Simulation summary

With AM05, we obtain for ordered LuGaSi0.5Ge1.5O7 in C2/m (remark: doubtful: it includes the strain energy of another functional's geometry) a mixing energy relative to Lu4SiGe3O14 and Ga4SiGe3O14 in the R-3m structure of -1.825 meV/atom.

Calculations on Ga3LuSiGe3O14 in C2/m with SevenNet-0 (machine-learned potential) (remark: doubtful: the cell and its end members may not have kept one structure) yield a mixing energy relative to Lu4SiGe3O14 and Ga4SiGe3O14 in the R-3m structure of -7.436 meV/atom.